{"compound": "the reaction CH3CHCHC* → CH2CHCHC* + H* on Al/Cu-terminated θ-CuAl2(101)", "method": "harmonic transition-state theory on r²SCAN+rVV10//rev-vdW-DF2", "remark": "the same calculation in rev-vdW-DF2 missed its lab check on barriers; the surface itself rearranges", "log10 of the backward rate constant in s⁻¹ (300 °C, per site at unit coverages)": 4.3}
{"compound": "reaction Ir(cyclo[CCH2CH2CHCHCH2CH2CH])(MeCp)* → Ir(MeCp)* + cyclo[CCH2CH2CHCHCH2CH2CH]* on Ir(111) precovered with 3.7 N per nm²", "system": "slab cell with a surface area of 1.61 nm²", "method": "harmonic transition-state theory on rev-vdW-DF2", "remark": "this method missed its lab check on clean surfaces' barriers; DFT didn't follow the whole path", "log10 of the backward rate constant in s⁻¹ (300 °C, per site at unit coverages)": -6.4}
{"compound": "Si2H6* → SiH3SiH2* + H* on Co/Si-terminated CoSi(100) with 3.2 Me-amd per nm²", "system": "1.56 nm² cell, Me-amd: N,N'-dimethylacetamidinate", "method": "harmonic transition-state theory on rev-vdW-DF2", "remark": "this method missed its lab check on clean surfaces' barriers; the layer rearranges into a lower form than its reference; the layer has a lower arrangement that the search missed", "log10 of the backward rate constant in s⁻¹ (300 °C, per site at unit coverages)": 12.1}
{"compound": "the reaction CH3OH* + O* → CH3O* + OH* on Ru(10-15) precovered with 8.9 O per nm²", "system": "1.35 nm² cell", "method": "harmonic transition-state theory on optB88-vdW//rev-vdW-DF2", "remark": "the same calculation in rev-vdW-DF2 missed its lab check on clean surfaces' barriers; the layer rearranges into a higher form than its reference, and a lower one may exist; the search may have missed a lower arrangement of the layer", "log10 of the backward rate constant in s⁻¹ (300 °C, per site at unit coverages)": 10.1}
{"compound": "CH3CH2OH* → CH3CH2O* + H* on Mo(110) precovered with 10.7 O/nm²", "system": "slab cell with a surface area of 1.12 nm²", "method": "harmonic transition-state theory on r²SCAN+rVV10//rev-vdW-DF2", "remark": "the same calculation in rev-vdW-DF2 missed its lab check on clean surfaces' barriers; the layer rearranges into a lower form than its reference; the layer has a lower arrangement that the search missed", "log10 of the backward rate constant in s⁻¹ (300 °C, per site at unit coverages)": -3.8}